Simulation summary

Task: estimate the RPBE result for NiPt3GeSi3 (Pm) (remark: doubtful: it includes the strain energy of another functional's geometry).
Answer: alloy formation enthalpy from the Pm parent compounds Pt4GeSi3 and Ni4GeSi3 5.225 meV per atom